First-principles data

With DFT-r2SCAN, we obtain for TaNb2Sb3 (tantalum niobium antimonide) [Imm2, No. 44] a lowest optical-branch frequency at the BZ center (negative for an imaginary mode) of 42.32 cm⁻¹.